r2SCAN+rVV10 on rev-vdW-DF2 geometries gives an ordered monolayer of the alkyne C12H5F17 (R-C≡CH → RCC* + ½ H2, R = 1H,1H,2H,2H-perfluorodecyl) on bare Cu(111) substrate (remark: not checked against measurements; a small difference, which magnifies errors) an energy change per molecule added on taking the packing density from 2.60 to 3.04 per nm² (negative if energy is released) of -2.9 eV and an energy change per molecule added on taking the packing density from 3.04 to 3.64 per nm² (negative if energy is released) of -1.8 eV.
optB88-vdW//r2SCAN+rVV10 predicts that an inhibitor layer of (dimethylamino)trimethylsilane (bound by SiMe3(NMe2) + H* → SiC3H9* + C2H7N) on OH-terminated amorphous TiO₂ (4.1 OH nm⁻²) (cell footprint 1.46 nm²) (remark: r2SCAN+rVV10 missed its lab check on layers' densities and losses; one patch of a glass that a learned potential made) has a stepwise reaction energy per added molecule for a coverage increase from 0 to 0.7 molecules/nm² of -1.32 eV, a stepwise reaction energy per added molecule for a coverage increase from 0.7 to 1.4 molecules/nm² of -1.02 eV, a stepwise reaction energy per added molecule for a coverage increase from 1.4 to 2 molecules/nm² of -1.19 eV, a stepwise reaction energy per added molecule for a coverage increase from 2 to 2.7 molecules/nm² of -1.00 eV and a stepwise reaction energy per added molecule for a coverage increase from 2.7 to 3.4 molecules/nm² of -1.09 eV.
BEEF-vdW on rev-vdW-DF2 geometries predicts that an ordered monolayer of the phosphonic acid C11H25O4P (R-PO(OH)2 → RPO3H* + ½ H2, R = 11-hydroxyundecyl) on bare W(110) substrate (remark: not checked against measurements; a small difference, which magnifies errors) has an energy change per molecule added on taking the packing density from 3.54 to 4.04 per nm² (negative if energy is released) of -2.6 eV and an energy change per molecule added on taking the packing density from 4.04 to 4.72 per nm² (negative if energy is released) of -3.5 eV.
HSE06-D3(BJ)//r2SCAN+rVV10 gives an inhibitor layer of (dimethylamino)trimethylsilane (bound by SiMe3(NMe2) + H* → SiC3H9* + C2H7N) on amorphous MoO₃, OH coverage 4.1 nm⁻² (native MoOx model) (cell footprint 1.46 nm²) (remark: r2SCAN+rVV10 missed its lab check on layers' densities and losses; one patch of a glass that a learned potential made) a stepwise reaction energy per added molecule for a coverage increase from 0 to 0.7 molecules/nm² of -1.13 eV, a stepwise reaction energy per added molecule for a coverage increase from 0.7 to 1.4 molecules/nm² of -1.07 eV, a stepwise reaction energy per added molecule for a coverage increase from 1.4 to 2 molecules/nm² of -0.83 eV, a stepwise reaction energy per added molecule for a coverage increase from 2 to 2.7 molecules/nm² of -0.64 eV and a stepwise reaction energy per added molecule for a coverage increase from 2.7 to 3.4 molecules/nm² of -0.34 eV.
r2SCAN+rVV10 on rev-vdW-DF2 geometries predicts that an ordered monolayer of the carboxylic acid C19H38O2 (R-COOH → RCOO* + H*, R = octadecyl, H* on a surface anion) on clean (-111) surface of monoclinic HfO₂ (remark: not checked against measurements; a small difference, which magnifies errors) has an energy change per molecule added on taking the packing density from 2.29 to 4.58 per nm² (negative if energy is released) of -3.3 eV.
r2SCAN+rVV10 predicts that an inhibitor layer of hexafluoroacetylacetone (enol) (bound by Hhfac → C5HO2F6* + ½ H2) on bare TiN(100) surface (cell footprint 1.78 nm²) (remark: this method missed its lab check on layers' densities and losses; the full layer is bonded otherwise than a lone molecule) has a stepwise reaction energy per added molecule for a coverage increase from 2.2 to 2.8 molecules/nm² of -1.73 eV.
RPBE//r2SCAN+rVV10 gives an inhibitor layer of CF3C2H4SH (bound by CF3C2H4SH → C3H4SF3* + ½ H2) on clean ruthenium (0001) surface (cell footprint 1.57 nm²) (remark: r2SCAN+rVV10 missed its lab check on layers' densities and losses) a stepwise reaction energy per added molecule for a coverage increase from 3.8 to 4.4 molecules/nm² of -0.44 eV, a stepwise reaction energy per added molecule for a coverage increase from 4.4 to 5.1 molecules/nm² of 0.52 eV, a stepwise reaction energy per added molecule for a coverage increase from 5.1 to 5.7 molecules/nm² of 0.69 eV and a stepwise reaction energy per added molecule for a coverage increase from 5.7 to 6.3 molecules/nm² of 5.38 eV.
rev-vdW-DF2//r2SCAN+rVV10 predicts that an inhibitor layer of pyrrole (bound by pyrrole → C4H4N* + ½ H2) on clean molybdenum (110) surface (cell footprint 1.54 nm²) (remark: r2SCAN+rVV10 missed its lab check on layers' densities and losses; the full layer is unfavourable at 200 °C and 100 Pa) has a stepwise reaction energy per added molecule for a coverage increase from 3.9 to 4.6 molecules/nm² of 0.00 eV and a stepwise reaction energy per added molecule for a coverage increase from 4.6 to 5.2 molecules/nm² of 0.64 eV.
r2SCAN+rVV10 on rev-vdW-DF2 geometries predicts that an ordered monolayer of the phosphonic acid C2H7O3P (R-PO(OH)2 → RPO3H* + H*, R = ethyl, H* on a surface anion) on pristine α-Al₂O₃(0001) (remark: not checked against measurements; a small difference, which magnifies errors; at one density or more, protons moved, so the layer isn't quite the equation's product; at one density or more, includes a rearrangement of the surface) has an energy change per molecule added on taking the packing density from 2.56 to 3.41 per nm² (negative if energy is released) of -1.4 eV and an energy change per molecule added on taking the packing density from 3.41 to 5.11 per nm² (negative if energy is released) of -3.6 eV.
rev-vdW-DF2//r2SCAN+rVV10 predicts that an inhibitor layer of p-toluidine (bound by toluidine + OH* → C7H8N* + H2O) on OH-terminated amorphous SiO₂ (4.1 OH nm⁻²) (cell footprint 1.45 nm²) (remark: r2SCAN+rVV10 missed its lab check on layers' densities and losses; one patch of a glass that a learned potential made; the full layer is unfavourable at 200 °C and 100 Pa; the slab has a lower form; this layer may not form) has a stepwise reaction energy per added molecule for a coverage increase from 2.8 to 3.4 molecules/nm² of 0.10 eV and a stepwise reaction energy per added molecule for a coverage increase from 3.4 to 4.1 molecules/nm² of 1.05 eV.
r2SCAN+rVV10 on rev-vdW-DF2 geometries gives an ordered monolayer of the silanetriol C18H40O3Si (O-H* + R-Si(OH)3 → O-Si(OH)2R* + H2O, R = octadecyl) on 4H-SiC(0001), with one OH on each top Si atom (remark: not checked against measurements; on the hexagonally stacked one of this polytype's two terraces; the silanes aren't cross-linked; a small difference, which magnifies errors; at one density or more, a proton has passed between the heads, so the equation gives their average form) an energy change per molecule added on taking the packing density from 3.49 to 4.07 per nm² (negative if energy is released) of -2.2 eV.
BEEF-vdW on rev-vdW-DF2 geometries gives an ordered monolayer of the phosphonic acid C4H11O3P (R-PO(OH)2 → RPO3H* + H*, R = butyl, H* on a surface anion) on bare Cu₂O(111) surface (remark: not checked against measurements; a non-stoichiometric surface may be more stable; a small difference, which magnifies errors; at one density or more, not every molecule is bonded to the surface; at one density or more, protons moved, so the layer isn't quite the equation's product; at one density or more, includes a rearrangement of the surface) an energy change per molecule added on taking the packing density from 3.23 to 4.84 per nm² (negative if energy is released) of -1.0 eV.
r2SCAN+rVV10 gives an inhibitor layer of bis(dimethylamino)dimethylsilane (bound by SiMe2(NMe2)2 + H* → SiC4H12N* + C2H7N) on disordered RuO2 layer on Ru(0001), with 3.8 OH per nm² (a model of ruthenium's native oxide) (1.57 nm² cell) (remark: this method missed its lab check on layers' densities and losses; its electronic state is in doubt; one patch of a glass that a learned potential made) a stepwise reaction energy per added molecule for a coverage increase from 0.6 to 1.3 molecules/nm² of -1.25 eV, a stepwise reaction energy per added molecule for a coverage increase from 1.3 to 1.9 molecules/nm² of -0.94 eV and a stepwise reaction energy per added molecule for a coverage increase from 1.9 to 2.5 molecules/nm² of -0.26 eV.
rev-vdW-DF2//r2SCAN+rVV10 gives an inhibitor layer of ethanol (bound by EtOH → C2H5O* + H*, opening a bond of the surface) on silicon (100) surface, 2×1 dimer reconstruction, with one hydrogen atom on each dimer atom (cell footprint 1.18 nm²) (remark: r2SCAN+rVV10 missed its lab check on layers' densities and losses; this layer may not form) a stepwise reaction energy per added molecule for a coverage increase from 0 to 0.8 molecules/nm² of -0.90 eV, a stepwise reaction energy per added molecule for a coverage increase from 0.8 to 1.7 molecules/nm² of -1.01 eV, a stepwise reaction energy per added molecule for a coverage increase from 1.7 to 2.5 molecules/nm² of -0.47 eV and a stepwise reaction energy per added molecule for a coverage increase from 2.5 to 3.4 molecules/nm² of -0.49 eV.
HSE06-D3(BJ)//r2SCAN+rVV10 gives an inhibitor layer of ethanol (bound by EtOH → C2H5O* + H*, opening a bond of the surface) on amorphous Si₃N₄ with 4.3×10¹⁴ cm⁻² NH₂ and 4.3×10¹⁴ cm⁻² NH (cell footprint 1.16 nm²) (remark: r2SCAN+rVV10 missed its lab check on layers' densities and losses; one patch of a glass that a learned potential made; sensitive to the site; the slab has a lower form; this layer may not form) a stepwise reaction energy per added molecule for a coverage increase from 0 to 0.9 molecules/nm² of -1.90 eV.
r2SCAN+rVV10 gives an inhibitor layer of butanethiol (bound by BuSH + OH* → C4H9S* + H2O) on amorphous WO₃, OH coverage 4.1 nm⁻² (native WOx model) (cell footprint 1.46 nm²) (remark: this method missed its lab check on layers' densities and losses; one patch of a glass that a learned potential made; the full layer is unfavourable at 200 °C and 100 Pa; this layer may not form) a stepwise reaction energy per added molecule for a coverage increase from 3.4 to 4.1 molecules/nm² of 0.37 eV.